Formula; Space group; Case; Functional; Remark; Result; experimental value
Hf3NbSe8; C2/m; -; PBE; doubtful; electronic density of states near the Fermi level (within about 0.4 eV) 0.318 states/eV per atom; -
Pt2NiCu9; P4/mmm; biaxial ε∥ = -3%, (110) plane; PBE; doubtful; electronic density of states near the Fermi level (within about 0.4 eV) 0.429 states/eV per atom; -
NbWO5; Pmc21; -; PBEsol; -; electronic density of states near the Fermi level (within about 0.4 eV) 0.283 states/eV per atom; -
polydymite (Ni3S4); -; biaxial ε∥ = -2.4%, (001) plane; PBEsol; -; "electronic density of states near the Fermi level (within about 0.4 eV) 0.569 states/eV per atom; strain energy 11.35 meV per atom; mean in-plane normal stress in the tension-positive convention -5.192 GPa"; -
RuCo2Ni2Si10; R3m; +3.6% biaxial strain in (0001), no Poisson relaxation; PBEsol; -; "electronic density of states near the Fermi level (within about 0.4 eV) 0.351 states/eV per atom; strain energy 36.83 meV per atom; mean in-plane normal stress in the tension-positive convention 11.53 GPa"; -
InB5As6; Amm2; at 1.5 GPa; rev-vdW-DF2; -; electronic density of states near the Fermi level (within about 0.4 eV) 0.103 states/eV per atom; -
Ti4AlC3; P63/mmc; -; PBE; -; electronic density of states near the Fermi level (within about 0.4 eV) 0.290 states/eV per atom; -
NiAs-type CrSb; P63/mmc; started as Pnma; AM05; -; "electronic density of states near the Fermi level (within about 0.4 eV) 0.580 states/eV per atom; spin polarisation in the vicinity of the Fermi level 34.33 %; largest local spin magnetic moment μ_spin 3.025 μB"; ordered moment 2.7 μB (B8_1 (NiAs type), for Cr, given as 2S, below Neel point, neutron diffraction)
Cr4AlN3; P63/mmc; -; PBE; -; "electronic density of states near the Fermi level (within about 0.4 eV) 0.895 states/eV per atom; spin polarisation in the vicinity of the Fermi level 37.93 %; largest local spin magnetic moment μ_spin 1.837 μB"; -
TaW3Se8; Pmm2; biaxial ε∥ = +3%, (010) plane; r2SCAN; doubtful; electronic density of states near the Fermi level (within about 0.4 eV) 0.233 states/eV per atom; -
TaW2Mo; C2/m; ordered C2/m structure with 67% unlike-atom pairs; r2SCAN; doubtful; electronic density of states near the Fermi level (within about 0.4 eV) 0.408 states/eV per atom; -
NbTi3O8; P2/m; +2% biaxial strain in the (010) plane, other dimensions held; r2SCAN; doubtful; electronic density of states near the Fermi level (within about 0.4 eV) 0.323 states/eV per atom; -